Computed values

crystal & symmetry & theory & result \\
\hline
NbVO₄ & #109 & r2SCAN & DOS within ~0.4 eV of EF 0.177 states/eV per atom; spin polarization near the Fermi level 99.16 %; highest spin moment of any atom 1.467 μ_B \\
AgPTe₃ & #12 & r2SCAN & DOS within ~0.4 eV of EF 0.177 states/eV per atom \\